Li2BeTiO4 [I-4] was studied in r2SCAN + SOC, where its spin splitting of the valence band equals 7 meV and its CB spin splitting equals 1 meV.
C₅H₆O₇U [P2₁, No. 4] was studied in r2SCAN + SOC, where its spin splitting of the valence band equals 5 meV and its CB spin splitting equals 4 meV.
Pd₂S₃ [Cmcm, No. 63] was studied in r2SCAN + SOC, where its spin splitting of the valence band equals 0.00 meV, its α (VB spin splitting) equals 0.00 eV Å, its CB spin splitting equals 0.00 meV and its CB spin-splitting coefficient α equals 0.00 eV Å.
Hf₃TiSe₈ [R-3m, No. 166] was studied in r2SCAN + SOC, where its spin splitting of the valence band equals 0.00 meV, its α (VB spin splitting) equals 0.00 eV Å, its CB spin splitting equals 0.00 meV and its CB spin-splitting coefficient α equals 0.00 eV Å.
RbGe3P3 [Pmc21] was studied in r2SCAN + SOC, where its spin splitting of the valence band equals 0.00 meV and its CB spin splitting equals 0.00 meV.
Within r2SCAN + SOC, C₄H₄BrCsN₂O₃ [P2₁/c, No. 14] is found to have a spin splitting of the valence band of 0.00 meV, an α (VB spin splitting) of 0.00 eV Å, a CB spin splitting of 0.00 meV and a CB spin-splitting coefficient α of 0.00 eV Å.
RhSbS₄ [C2/m, No. 12] was studied in r2SCAN + SOC, where its spin splitting of the valence band equals 0.00 meV, its α (VB spin splitting) equals 0.00 eV Å, its CB spin splitting equals 0.00 meV and its CB spin-splitting coefficient α equals 0.00 eV Å.
Within r2SCAN + SOC, Ba₂RhPaO₆ [Fm-3m, No. 225] is found to have a spin splitting of the valence band of 0.00 meV, an α (VB spin splitting) of 0.00 eV Å, a CB spin splitting of 0.00 meV and a CB spin-splitting coefficient α of 0.00 eV Å.